Computed values

formula & symmetry & case & theory & average isomer shift relative to InSb [mm/s] \\
\hline
RhPt12Sb3 & P4/mmm & 121Sb Mössbauer spectroscopy & DFT-r2SCAN & 0.73 \\
ZrTiCSb & P-6m2 & 121Sb Mössbauer spectroscopy & DFT-r2SCAN & 0.08 \\
Ba3ScSb3 & P21/c & 121Sb Mössbauer spectrum & r²SCAN+rVV10 & 1.15 \\
Y10Sb3Se7 & C2/m & 121Sb Mössbauer spectrum & r²SCAN+rVV10 & 1.75 \\
Ca2MgRh4Sb3 & P-4m2 & 121Sb Mössbauer spectrum & DFT-r2SCAN & 2.12 \\
Ba5Sn2Sb6 & Pbam & 121Sb Mössbauer spectroscopy & r²SCAN+rVV10 & 0.10 \\
Ca2RhPd3Sb4 & P-4m2 & 121Sb Mössbauer spectroscopy & DFT-r2SCAN & 0.45 \\
Ba2Zn2Sb3 & C2/m & 121Sb Mössbauer spectroscopy & r²SCAN+rVV10 & 0.73 \\
Sr2ZrRh4Sb3 & P-4m2 & 121Sb Mössbauer spectroscopy & DFT-r2SCAN & 2.12 \\
AgSb4Te7 & P-3m1 & 121Sb Mössbauer spectroscopy & r²SCAN+rVV10 & -5.52 \\
FeAuSb4 & P21/c & 121Sb Mössbauer spectrum & DFT-r2SCAN & -1.06 \\
SrAg2Sb2 & P4/nmm & 121Sb Mössbauer spectroscopy & r²SCAN+rVV10 & -0.31 \\
CsSb2 & C2/m & 121Sb Mössbauer spectroscopy & r²SCAN+rVV10 & -1.13 \\
Hf2Rh2SbAs & Pm & 121Sb Mössbauer spectroscopy & DFT-r2SCAN & 2.79 \\
GdNiSb2 & P4/nmm & 121Sb Mössbauer spectroscopy & DFT-r2SCAN & 0.21 \\
SbO2 & Pnna & 121Sb Mössbauer spectroscopy & DFT-r2SCAN & 1.02 \\
KSb2 & C2/m & 121Sb Mössbauer spectroscopy & r²SCAN+rVV10 & -1.43 \\